At the rev-vdW-DF2 level, Ni₅P₂ (P6₃cm) (remark: has imaginary modes) shows a phonon cutoff frequency ν_max, excluding LO–TO splitting of 432 cm^-1, a zero-point vibrational energy (ZPVE) of 0.040 eV/atom and a molar vibrational entropy at 298 K (per mole of formula units) of 201.1 J/(mol K).
At the rev-vdW-DF2 level, hcp Sc (P63/mmc) shows a phonon cutoff frequency ν_max, excluding LO–TO splitting of 231 cm^-1, a zero-point vibrational energy (ZPVE) of 0.029 eV/atom and a molar vibrational entropy at 298 K (per mole of formula units) of 33.5 J/(mol K).